DFT results

When a surface Hf atom (bonded to 7 O, and to F of the adsorbate; 4.4 Å below the adsorbate-free surface's top heavy atom; one of 2 alike) beside reacted XeF2 (split into Xe (with no bond to the surface) and 2 × F (on Hf)) on a-HfO<sub>2</sub> functionalized with OH at 6.7 groups/nm² (coverage 0.84 × 10¹⁴ cm⁻²) is calculated with r2SCAN ΔSCF on r2SCAN+rVV10 geometries (remark: its lab check passed, but had no case like this; one small patch, and a learned potential made the glass; other products may be lower; less sure for a transition metal in a compound), the core-level Hf 4f7/2 binding-energy shift (relative to the substrate's own line) is 0.09 eV, the initial-state part of the Hf 4f7/2 shift (relative to the substrate's own line) is 0.05 eV and the final-state (screening) part of the Hf 4f7/2 shift (relative to the substrate's own line) is 0.04 eV.